Sr2CuTeS5 (Cmc21, no. 36) by DFT-r2SCAN -> volume per atom 23 Å³/atom
C17H15ClN2O5 (P-1, no. 2) by r2SCAN+rVV10 -> volume per atom 10 Å³/atom
AgAuBr4 (C2/c, no. 15) by r2SCAN+rVV10 -> volume per atom 28 Å³/atom
Mo3Rh6Pt (P21/m, no. 11) by DFT-r2SCAN -> volume per atom 14 Å³/atom